First-principles data

tetragonal Ca$_2$SnO$_4$ (I4/mmm, tetragonal) by WC => calculated band gap 2.81 eV [expt.: Ca2SnO4 (Pbam): band gap 5.05 eV]
MgSc$_3$Ir$_2$, (110) film, roughly 9 angstroms thick, using the ordered phase's crystallographic axes, outermost iridium atoms replaced by platinum by DFT (PBEsol) => work function 3.70 eV
wolframite-type MgWO$_4$ (P2/c, monoclinic), Mn incorporated on the W sublattice, 1 of 4 replaced by DFT (PBEsol) => net spin magnetic moment per cell 1 μ_B, highest spin moment of any atom 0.858 μ_B
kotulskite (PdTe) (P63/mmc) by MS-PBEl => average DOS within approximately ±0.4 eV of the Fermi level 0.505 states/eV per atom
orthorhombic AgAl$_3$ (1 0 0) surface (Pmmn, orthorhombic), 4.4 Å slab by vdW-DF-cx => average DOS within approximately ±0.2 eV of the Fermi level 0.422 states/eV per atom
HfPtNi4 (F-43m), Mn substituting for Ni, 1 in 16 by hybrid DFT (HSE06) => average DOS within approximately ±0.4 eV of the Fermi level 0.353 states/eV per atom, electron spin polarization in an energy window around E$_F$ -4.22 %, net spin magnetic moment per cell 11.24 μ_B, highest spin moment of any atom 3.894 μ_B
monoclinic Hf$_2$Ta$_2$C$_3$ (0 0 1) surface (C2/m, monoclinic), 10.6 Å slab by SCAN+rVV10 (remark: doubtful: it includes the strain energy of another functional's geometry) => specific surface energy 2.73 J/m^2
hexagonal Li$_2$Ba$_2$SbBi (11$\bar{2}$0) surface (P$\bar{6}$m2, hexagonal), 9.8 Å slab by DFT-LDA => electron affinity (EA) 2.77 eV